First-principles data

According to rev-vdW-DF2//r2SCAN+rVV10, the reaction 1/2 H2(g) → H(surface) on H-passivated Si(110) slab, one H per top Si atom, with 1.6 H per square nanometre adsorbed on it (simulation cell with a 1.25 nm² cross-section parallel to the surface) (remark: r2SCAN+rVV10 missed its lab check on metals; a rebuilt layer, which a real surface needn't reach) has a mean energy of reaction for building up this coverage from zero of 0.21 eV.
According to rev-vdW-DF2//r2SCAN+rVV10, the reaction HCl(g) → Cl(surface) + 1/2 H2(g) on initially bare Mo(110), after adsorbing 7.2 Cl per nm² (0.84 nm² cell) (remark: r2SCAN+rVV10 missed its lab check) has a mean energy of reaction for building up this coverage from zero of -2.03 eV.
At the RPBE//r2SCAN+rVV10 level, the reaction OH(surface) + HCl(g) → Cl(surface) + H2O(g) on hydroxyl-covered β-Ga$_{2}$O$_{3}$(010) (5.8 bridging and 5.8 terminal OH/nm²) after OH-to-Cl ligand exchange at 5.8 sites/nm² (simulation cell with a 1.37 nm² cross-section parallel to the surface) (remark: not checked against measurements) shows a mean energy of reaction for building up this coverage from zero of -0.29 eV and an avg. reaction energy, initial coverage 2.9 nm⁻², final coverage as stated of -0.07 eV.
According to HSE06//r2SCAN+rVV10, the reaction OH(surface) + 1/2 F2(g) → F(surface) + 1/2 O2(g) + 1/2 H2(g) on 4H-SiC(0001), with one OH on each top Si atom, after replacing 3.1 OH per nm² by F (0.98 nm² cell) (remark: r2SCAN+rVV10 missed its lab check on metals; on the hexagonally stacked one of this polytype's two terraces; the starting surface has a lower form) has a mean energy of reaction for building up this coverage from zero of -0.56 eV.
According to r2SCAN+rVV10, the reaction H(g) → H(surface) on H-adsorbed Cu(100) (θ = 11.8 H/nm², initially adsorbate-free surface) (simulation cell with a 1.01 nm² cross-section parallel to the surface) (remark: this method missed its lab check) has a mean energy of reaction for building up this coverage from zero of -2.57 eV.
According to r2SCAN+rVV10, the reaction O(surface) + F2(g) → 2 F(surface) + 1/2 O2(g) on initially bare monoclinic HfO2(-111), after replacing 6.9 O per nm² by 2 F each (1.31 nm² cell) (remark: not checked against measurements) has a mean energy of reaction for building up this coverage from zero of -5.06 eV.
According to HSE06//r2SCAN+rVV10, the reaction OH(surface) + 1/2 F2(g) → F(surface) + 1/2 O2(g) + 1/2 H2(g) on rearranged OH-terminated amorphous Al$_{2}$O$_{3}$ with 0.9 OH/nm² replaced by F (simulation cell with a 1.11 nm² cross-section parallel to the surface) (remark: not checked against measurements; one patch of a glass that a learned potential made) has a mean energy of reaction for building up this coverage from zero of -0.90 eV.
According to HSE06//r2SCAN+rVV10, the reaction H(surface) + HI(g) → I(surface) + H2(g) on Si$_{0.5}$Ge$_{0.5}$(100)-(2×1), one H per dimer atom, with 6.5 H per nm² then replaced by I (simulation cell with a 1.23 nm² cross-section parallel to the surface) (remark: r2SCAN+rVV10 missed its lab check on metals; one random arrangement of the alloy) has a mean energy of reaction for building up this coverage from zero of -0.56 eV and an avg. reaction energy, initial coverage 4.9 nm⁻², final coverage as stated of -0.24 eV.